At the SevenNet-l3i5 (machine-learned potential) level, monoclinic BaGaF₅ (space group C2/c) shows a bulk modulus of 27 GPa.
At the DFT (LDA) level, triclinic ordered PbSe₀.₁₂₅S₀.₁₂₅Te₀.₇₅ (space group P1̄) shows a bulk modulus of 51 GPa.
According to MACE-MPA-0 (machine-learned potential), tetragonal ordered Sr₀.₂₅Ca₀.₇₅Ag (space group P4/mmm) has a bulk modulus of 29 GPa.
At the PET-OMat-S (machine-learned potential) level, tetragonal Sr₂VInAl₂S₈ (space group P4̄2m) shows a bulk modulus of 31 GPa.
According to DFT (PBEsol), orthorhombic Zr₃GaSe (space group Cmcm) has a bulk modulus of 118 GPa.
According to DFT (PBEsol), K4Zn2PbSn (space group Amm2) has a bulk modulus of 15 GPa.
At the PET-MAD-S 1.6+D3(BJ) (machine-learned potential) level, monoclinic ordered Al₀.₂In₀.₈As₀.₄Sb₀.₆ (space group Cm) shows a bulk modulus of 51 GPa.
According to PET-OMat-S (machine-learned potential), monoclinic PtPdV₆SiGe₃ (space group Pm) has a bulk modulus of 166 GPa.
At the DFT (r2SCAN) level, HgGa2Se2 (space group C2/m) shows a bulk modulus of 20 GPa.
At the PET-OMat-S (machine-learned potential) level, tetragonal Co₃RuCu₂Al₆ (space group I4mm) shows a bulk modulus of 152 GPa.
At the DFT (PBEsol) level, rock-salt LuSe (space group Fm-3m) shows a bulk modulus of 94 GPa.
At the MACE-MPA-0+D3(BJ) (machine-learned potential) level, TiSn4S7Se3 (space group P3m1) shows a bulk modulus of 38 GPa.
According to PET-OMAD-S (machine-learned potential), rhombohedral Ta₅W₃ (space group R32) has a bulk modulus of 222 GPa.
At the DFT (r2SCAN) level, orthorhombic V₂MoFe (space group Pmma) (remark: doubtful) shows a bulk modulus of 171 GPa.
According to DFT (PBEsol), monoclinic Sn₂MnTe₄ (space group C2/m) has a bulk modulus of 37 GPa.
At the DFT (PBEsol) level, tetragonal CaAl₂Te₄ (space group P4/nbm) shows a bulk modulus of 31 GPa.